[r²SCAN] Zr2Nd2O5S2 (space group I4/mmm) (remark: 4f levels left out): E_hull = 0.0 meV/atom, volumetric mass density = 5.31 g cm⁻³